Calculated properties

Calculations on the band of the Mo-Cl stretch of Cl bonded to Mo (one mode per cell) at the reacting site after the step MoO2Cl2 → MoO2Cl* + Cl* on bare rhodium (111) substrate (1.0 nm² supercell) with PBEsol (remark: the product may have lower forms) yield a mean bond distance of the stretching bonds of 2.252 angstrom.
With PBEsol (partly with r2SCAN force constants) + T-matrix and Boltzmann transport, we obtain for $\mathrm{As_{Se}}$ in zinc-blende ZnSe [F$\bar{4}$3m] (defect charge -1, carrier-phonon scattering not included) (remark: the same calculation in r2SCAN missed its lab check on dopants that give free carriers; the defect's scattering is probably a little low; the change in the bonds probably reaches beyond the atoms calculated) a defect density threshold for 10% suppression of κ$_{ph}$ at T = 300 K of 2.6e+20 per cm³.
Calculations on the reaction 1/2 Cl2(g) → Cl(surface) on initially bare GaN(10-10), after adsorbing 12.2 Cl per nm² (0.99 nm² cell) with (RPA+rSE)@PBEsol//r2SCAN+rVV10 (remark: not checked against measurements; a rebuilt layer, which a real surface needn't reach) yield a mean energy change of the reaction on going from zero to this coverage of -1.37 eV.
Calculations on orthorhombic Pd$_2$In [Pnma] ((010)-oriented single crystal, current in the (010) plane at 90° to [100], completely diffuse boundary scattering at the surfaces) with r2SCAN + a Boltzmann size-effect model (remark: not checked against measurements; its bulk resistivity comes from a calculation that missed its lab check) yield a thin-film resistivity at 295 K and 5 nm thickness of 11.8 uOhm cm, a thin-film resistivity at 295 K and 10 nm thickness of 9.71 uOhm cm and a thin-film resistivity at 295 K and 20 nm thickness of 8.52 uOhm cm.
Calculations on an ordered monolayer of the sulfonic acid C8H18O3S (R-SO3H → RSO3* + H*, R = octyl, H* on a surface anion) on pristine RuO$_2$(110) (surface density 5.1 molecules per nm², 2 in each cell) with rev-vdW-DF2 (remark: this kind of calculation missed its lab check; r2SCAN+rVV10's magnetism here may be an artefact; not every molecule is bonded to the surface; protons moved, so the layer isn't quite the equation's product; without spin, though the layer may be magnetic) yield a z$_{max}$(molecules) − z$_{max}$(uncoated surface), excluding H atoms of 11.8 angstrom.
Calculations on a $\mathrm{V_{In}}$-$\mathrm{V_{O}}$ pair in bixbyite In$_2$O$_3$ [Ia$\bar{3}$] (In site with 6 O ligands, mean bond length 2.19 Å, net spin moment 1 μB when the charge is +2 and 0 μB when it is +1) with r2SCAN (remark: one charge is never the lowest (negative U); this method missed its lab check) yield a (2+/+) charge transition level above the VBM of 0.80 eV and a (2+/+) charge transition level below the CBM of 0.87 eV.
With harmonic transition-state theory on rev-vdW-DF2, we obtain for adsorbed AlCl₂I → adsorbed AlCl₂ + adsorbed I on θ-CuAl₂(101) with Al/Cu termination (remark: this method missed its lab check on barriers) a log10 of the forward rate coefficient in s⁻¹ at 200 °C of 11.2, a log10 of the forward rate coefficient in s⁻¹ at 300 °C of 11.4, a log10 of the forward rate coefficient in s⁻¹ at 400 °C of 11.6, a lg(k$_{rev}$/s⁻¹) at 300 °C, site-normalised, unit coverages of 10.0 and a log₁₀ of the surface reaction probability per collision from the gas phase at 300 °C of 0.0.
Calculations on $\mathrm{Pd_{Al}}$ in wurtzite AlN [P6$_3$mc] (net spin moment: 2 μB for charge +1, 3 μB for charge 0) with HSE06 (remark: such values missed their lab check) yield a reorganization energy in charge state +1, from the optimized geometry of charge state 0 of 0.63 eV, a S (q = +1, from the q = 0 geometry) of 15, a 1D effective phonon energy ħΩ, charge +1, +1/0 CCD of 33 meV, a reorganization energy in charge state 0, from the optimized geometry of charge state +1 of 0.70 eV, a S (q = 0, from the q = +1 geometry) of 16 and a 1D effective phonon energy ħΩ, charge 0, +1/0 CCD of 34 meV.
Calculations on $\mathrm{Ag_{Ga}}$ in CuAu-I ordered In$_{0.5}$Ga$_{0.5}$As [P$\bar{4}$m2] (net spin moment: 0 μB for charge 0, 1 μB for charge -1) with HSE06 (remark: the spin is unsure; from an extrapolated curve; such barriers missed their lab check, and real ones can be far lower) yield a classical barrier for hole capture at charge state -1 (configuration-coordinate diagram) of 0.03 eV.
Calculations on a Zn atom (neighbours O at 1.94, 2.00 and 2.00 Å; H at 1.61 Å; nearest metal Ga at 2.81 Å; 1.61 Å from the defect) at an O vacancy with one H 2.2 Å away (charge -1; as H on metal; the missing O was bonded to 1 In, 1 Ga and 1 Zn; the metals nearest to the vacant site are In at 1.6 Å, Ga at 1.7 Å, Zn at 2.5 Å, Zn at 2.7 Å and Ga at 3.7 Å) in amorphous InGaZnO4 with HSE06 ΔSCF on r2SCAN geometries (remark: not checked against measurements; a learned potential made the glass; metals trap two of the electrons, and in HSE06 such forms are almost never as stable as charge +1; without the cell's charged background, about 0.2 eV higher per unit of positive charge) yield a ΔBE(Zn 2p) relative to the Zn mean in the defect-free film of 0.26 eV.
Calculations on an O atom (bonded to 1 In and 2 Ga; 3.10 Å from the defect) at an O vacancy (charge +2; the missing O was bonded to 1 In and 2 Ga; nearest metals Ga at 1.9 Å, Ga at 2.1 Å, In at 2.4 Å, In at 3.4 Å and In at 3.6 Å) in amorphous indium-gallium oxide (1:1 In:Ga) with r2SCAN (remark: such values missed their lab check; a learned potential made the glass) yield a ¹⁷O NMR quadrupolar coupling parameter C_Q of 4.83 MHz and a η$_Q$ of 0.45.
With PBEsol, we obtain for B diffusion along the Σ19 (116)[1-10] symmetric tilt grain boundary in bcc Mo (remark: the same calculation in r2SCAN missed its lab check) an energy of substitutional B relative to the lowest-energy B configuration there of 0.50 eV and an energy difference between interstitial B and the most stable state of B there of 0.00 eV.
With HSE06-D3(BJ), we obtain for the band of the skeletal bend at CH bonded to two C and Ru (mixed with the bend of CH bonded to two C and Ru; skeletal bend at Ru bonded to five C and N; the higher in wavenumber of 2 such; 2 modes per cell) at the reacting site after the step N-H* + RuCp2 → N-Ru(C5H5)* + CpH on β-Si3N4(0001) with 6.0 NH2 and 6.0 NH per nm² (1.5 nm² cell) (remark: not checked against measurements; the product may have lower forms) an IR intensity per cell from the dynamic dipole normal to the surface of 0.6 km/mol.
With r2SCAN+rVV10 on rev-vdW-DF2 geometries, we obtain for an ordered monolayer of the carboxylic acid C7H6O2 (R-COOH → RCOO* + ½ H2, R = phenyl) on adsorbate-free Ti(0001) surface (remark: this kind of calculation missed its lab check; r2SCAN+rVV10's magnetism here may be an artefact; at one density or more, a carboxylate has bent over, and binds through its carbon too; at one density or more, without spin, though the layer may be magnetic) a molecular areal density of lowest energy per molecule (candidates 3.37, 3.85 and 4.49) of 3.37 molecules/nm².
With PBEsol, we obtain for rock-salt-structured CaO with Ca-site Mg substitution (2 in 16 f.u.) (one quasi-random cell, stress-free, space group Fmmm, pseudocubic axes a ≤ b ≤ c, single domain at 0 K and fixed strain) (remark: the same calculation in r2SCAN+rVV10 missed its lab check) an orientationally averaged static dielectric constant of 18.1, an ε$_s$ along a of 18.0, a zero-frequency dielectric constant for E ∥ b of 18.1 and a c-axis static κ of 18.1.
With LAK on r2SCAN geometries, we obtain for an O atom (bonded to 3 In; 3.97 Å from the defect) at an O vacancy with one H 2.9 Å away (charge -1; as H on metal; the missing O was bonded to 1 In and 2 Ga; the metals nearest to the vacant site are Ga at 1.4 Å, Ga at 1.6 Å, In at 2.2 Å, Ga at 2.8 Å and Ga at 3.5 Å) in amorphous In-Ga-Zn oxide (In:Ga:Zn = 2:3:1) (remark: such values missed their lab check; a learned potential made the glass; metals trap two of the electrons, and in HSE06 such forms are almost never as stable as charge +1) a ¹⁷O NMR quadrupolar coupling parameter C_Q of 4.88 MHz.
With rev-vdW-DF2//r2SCAN+rVV10, we obtain for the reaction Br(g) → Br(surface) on initially unpassivated ruthenium (10$\bar{1}$0) surface with bromine adsorbed to an areal density of 17.4 atoms/nm² (surface unit cell of 0.92 nm²) (remark: r2SCAN+rVV10 missed its lab check; a lower structure may exist; a rebuilt layer, which a real surface needn't reach; its electronic state is in doubt; r2SCAN+rVV10's magnetism here may be an artefact) a mean energy change of the reaction on going from zero to this coverage of -2.40 eV.
Calculations on a single Zr adatom on Au(111) with transition-state theory on RPBE with r2SCAN+rVV10's prefactor (remark: the same calculation in r2SCAN+rVV10 missed its lab check on barriers; the adatom is metastable, as it's lower once it enters or rearranges the surface; only a scale, as the barrier is under 3 kT) yield a single-path hopping rate in the most favorable direction at 25 °C of 1.1e+12 s⁻¹, a single-path hopping rate in the most favorable direction at 100 °C of 1.4e+12 s⁻¹, a single-path hopping rate in the most favorable direction at 250 °C of 1.9e+12 s⁻¹ and a single-path hopping rate in the most favorable direction at 400 °C of 2.2e+12 s⁻¹.
With r2SCAN with HSE06 band edges + a polaron self-interaction correction, we obtain for $\mathrm{Ba_{Hf}}$ in ordered Hf$_{0.5}$Zr$_{0.5}$O$_2$ [P$\bar{1}$] (chemically ordered alloy, growth conditions giving the lowest formation energy, Δμ(Ba) = -5.74 eV, Δμ(Hf) = -9.21 eV with respect to elemental Ba and Hf) (remark: not converged with the cell's size; not checked against measurements) a formation energy at the VBM for charge state -1 of 7.00 eV.
Calculations on a Si atom (bonded to 1 O at 1.62 Å, 2 N at 1.70 to 1.78 Å and 1 Cl at 2.07 Å; bonded to the added Cl; 4.1 Å into the amorphous Si4O5N2 from the interface) at a Si dangling bond (backed by two N and one O) with added Cl (charge 0; 4.2 Å into the amorphous Si4O5N2 from the interface) in a stack of Si4O5N2 on Si(001) with r2SCAN ΔSCF on HSE06 geometries (remark: atoms' shifts narrowly missed their lab check; one small model of the interface; the frozen core made Si's shifts 12% too large in test molecules) yield a Si 2p chemical shift relative to the same atom in the absence of the defect of 0.86 eV.
Calculations on an O atom (bonded to 1 H at 0.98 Å, 1 In at 2.06 Å and 1 Ga at 2.12 Å; bonded to the added H; 1.6 Å into the amorphous InGaZnO4 from the interface) at a Ga vacancy with added H (charge +2; spin moment 2 μB; 2.2 Å into the amorphous InGaZnO4 from the interface) in a stack of a-SiO$_2$ on a-InGaZnO$_4$ (model 2) with HSE06 ΔSCF (remark: atoms' shifts narrowly missed their lab check; one small model of the interface; the mean of any spin-split line; includes a wider rearrangement of the stack; atoms move off their sites) yield an O 1s binding energy shift relative to the average inside the defect-free amorphous InGaZnO$_4$ of 2.27 eV.
Calculations on MoF$_5$(ads) on Si-terminated t-MoSi$_2$(112) (Cl precoverage = 6.5 nm⁻²) (1.24 nm² surface supercell) with RPBE//rev-vdW-DF2 (remark: the same calculation in rev-vdW-DF2 missed its lab check on clean surfaces; the surface itself rearranges; the layer rearranges into a higher form than its reference, and a lower one may exist; may include a further rebuilding of the surface) yield an E$_{ads}$ (negative if bound) of -0.06 eV.
Calculations on an adlayer of OH on Al/Ru-terminated RuAl(110) (1.01 nm² cell) with optB88-vdW//rev-vdW-DF2 (remark: not checked against measurements; the surface itself rearranges) yield an average formation energy per adsorbate at a coverage of 13.8 nm⁻², relative to gas-phase H$_2$O and H$_2$ of -0.79 eV and an average formation energy per adsorbate at a coverage of 15.8 nm⁻², relative to gas-phase H$_2$O and H$_2$ of -0.71 eV.
Calculations on Si/Sn co-substituted Pca2₁ HfO$_2$ (Si on 6.25% of cation sites, Sn on 6.25% of cation sites) (zero external stress, random alloy modelled by one Hf$_{28}$Si$_2$Sn$_2$O$_{64}$ SQS) with PBEsol (remark: not checked against measurements; the polar phase is strongly distorted) yield a cell parameter a of 5.304 angstrom, a cell length b of 4.987 angstrom and a c-axis lattice constant of 5.033 angstrom.
Calculations on V_O + H near the GeO$_2$/Ge(001) interface (0.4 Å from interface 1 on the amorphous GeO$_2$ side) with r2SCAN (remark: one site in one model; not checked against measurements) yield a hydrogen binding energy (positive when bound, relative to the free atom) for a charge-conserving reaction at q = +1 of 3.11 eV and an energy required to remove H as a free atom with E$_F$ at the top of the Ge valence band of 2.49 eV.
With RPBE ΔSCF on r2SCAN+rVV10 geometries, we obtain for an O atom (in C5H12AlO; bonded to C and Al, and to 2 Ta of the surface) of reacted AlMe2(OiPr) (split into C5H12AlO (on Ta) and H (on Ta)) on bare Ta(110) (coverage 0.81 per nm²) (remark: its lab check passed, but had no case like this; other products may be lower) an O 1s core-level binding energy (CLBE, Fermi-level reference, aligned to one measured peak) of 532.17 eV.
Calculations on a single interstitial Co atom in a-Y$_2$O$_3$ (q = +2 e, Fermi level in mid-gap, arithmetic mean over the global-minimum sites of the cells) with HSE06 on r2SCAN geometries (remark: not checked against measurements; a learned potential made the glass; the glass settled further in some cells) yield an E$_{sol}$ vs. isolated Co atom of -3.67 eV.
With PBEsol on HSE06 geometries, we obtain for $\mathrm{Ag_{Al}}$ in corundum (Al$_2$O$_3$) (charge -1, spin 1/2, about C1 symmetry, nucleus: O with 3 Al at 1.83 to 1.97 Å and 1 Ag at 2.17 Å, 2.17 Å from the atom with the most spin) a ¹⁷O hyperfine coupling (A$_{xx}$ + A$_{yy}$ + A$_{zz}$)/3 of -52.1 MHz, an axial component of the ¹⁷O hyperfine tensor, (A∥ − A$_{iso}$)/2 of -24.3 MHz, a ¹⁷O quadrupole coupling constant of 2.25 MHz and a N↑ − N↓ in the atom's Voronoi cell of 0.148 electrons.
Calculations on the ligand transfer Cl* + CF3COOH → CF3COO* + HCl, which hands CF3COO to a top Co atom (originally bonded to 5 Cl) on (10$\bar{1}$4) CoCl$_2$ (surface unit cell of 1.49 nm²) with r2SCAN+rVV10 yield an oxygen-cobalt distance in the transition-state geometry, for the bond that forms of 2.03 angstrom, a hydrogen-chlorine distance in the transition-state geometry, for the bond that forms of 1.36 angstrom, a hydrogen-oxygen distance in the transition-state geometry, for the bond that breaks of 1.53 angstrom, a chlorine-cobalt distance in the transition-state geometry, for the bond that breaks of 2.58 angstrom and a lower bound on the imaginary frequency of the transition state of 75 cm⁻¹.
Calculations on a $\mathrm{Be_{B}}$-$\mathrm{C_{N}}$ pair in c-BN (charge 0, atom: C with 3 B at 1.55 Å and 1 Be at 2.04 Å, part of the defect) with r2SCAN yield a ground-state q$_{Bader}$(C) of -1.78 e.
With r2SCAN molecular dynamics, we obtain for one impact of a neutral 50 eV Ar atom on bare Si0.5Ge0.5(100), with buckled dimers (p(2×2)) (incident at 55° from the normal, on a line that passes 1.65 Å from Ge at the top and 1.99 Å from Ge 1.5 Å below the top, slab at 0 K) (remark: not checked against measurements; not converged with the k-mesh; one trajectory, not a mean) a number of the slab's bonds left broken between the atoms that remain, after relaxing of 4 and a number of new slab bonds among the atoms that stay, after relaxing of 7.
Calculations on the reaction of RhF$_6$ with HI to form RhF$_5$I and HF in the gas phase with ωB97X-D3(BJ) (remark: spin-contaminated; a ground state's spin is unsure) yield a reaction entropy ΔS$_r$ (298 K, 1 bar) of 16.3 J/(mol K).